First-principles data

Formula & Space group & System & Method & Remark & Result \\
\hline
WRu3 & P63/mmc & on the lattice of TaRu3 & hybrid DFT (HSE06) & without LO-TO splitting & highest Γ-point phonon frequency 229 cm⁻¹ \\
MgZnSn & P63/mmc & - & DFT (r2SCAN) & doubtful & D(E) averaged from about 0.2 eV below to about 0.2 eV above EF 0.299 states/eV per atom \\
Pd2Ni4AgAuSn4 & Immm & - & MACE-MPA-0 (machine-learned potential) & - & speed of sound (shear waves, polycrystal) 2.028 km/s; θD from elastic constants 256.4 K \\
Ta3Mo5 & P4mm & - & EAM (force field) & - & C44 102.7 GPa; VRH Poisson's ratio 0.315; polycrystalline P-wave velocity 5.272 km/s; speed of sound (shear waves, polycrystal) 2.739 km/s; θD from elastic constants 359.2 K \\